Calculated properties

Compound  Space group  Case  Theory  Remark  Vibrational frequency below which modes carry 50% of the phonon heat flux [THz]  Phonon mean free path (MFP) at which cumulative κ reaches 50% of the total [nm]
4H-SiC  P63mc  Ru on Si's site, 4H polytype, hexagonal (h) Si site, neutral, 1e20 defects/cm³, 300 K, relaxation-time approximation  r²SCAN + T-matrix and Boltzmann transport  this method missed its lab check  2.6  1200